DFT results

r2SCAN gives TlMgGaO4 [R3m] a distance to the next valence band of 0.00 eV.
r2SCAN+rVV10 gives C6H8ClNO2 [P-1] a distance to the next valence band of 0.45 eV.
r2SCAN+rVV10 gives Rb3CaPb2Cl9 [P-3m1] a distance to the next valence band of 1.40 eV.
r2SCAN+rVV10 gives Bi14PdBr16 [P-1] a distance to the next valence band of 0.06 eV.
r2SCAN+rVV10 gives CaLaSbTe [R3m] a distance to the next valence band of 0.00 eV.
r2SCAN+rVV10 gives Sn4SiS6 [Cc] a distance to the next valence band of 0.16 eV.
r2SCAN+rVV10 gives KErIn2I6 [R3] a distance to the next valence band of 0.41 eV.
r2SCAN gives LiBaLaS3 [Pnma] a distance to the next valence band of 0.00 eV.
r2SCAN gives BaCdP2O7 [P-1] a distance to the next valence band of 0.01 eV.
r2SCAN gives NaCoS2 [P-3m1] a distance to the next valence band of 0.01 eV.
r2SCAN predicts that KHfO(AsO4) [C2/c] has a distance to the next valence band of 0.20 eV.
r2SCAN predicts that BaTm2O4 [Pnma] has a distance to the next valence band of 0.00 eV.
r2SCAN+rVV10 gives NaZnPSe4 [I-4] a distance to the next valence band of 0.17 eV.
r2SCAN predicts that Sr2AuN [R-3m] has a distance to the next valence band of 0.00 eV.
r2SCAN gives SrNbO2N [I4cm] a distance to the next valence band of 0.19 eV.
r2SCAN predicts that RbNaTiO3 [C2/c] has a distance to the next valence band of 0.06 eV.